Computed values

elpasolite Cs<sub>2</sub>AgBiBr<sub>6</sub> (external pressure of 1.5 GPa) was studied in GGA-PBEsol, where its a-axis length equals 11.01 Å, its density ρ equals 5.290 g/cm³, its mean nearest-neighbour (NN) spacing equals 2.947 Å, its shortest Cs–X distance (X in the first shell) equals 3.892 Å, its longest Cs–X distance (X = first-shell neighbor) equals 3.892 Å and its dilatation ΔV/V equals -4.760 %. Measurements on Cs2AgBiBr6 (Fm-3m) at ambient pressure find a = 11.271 Å.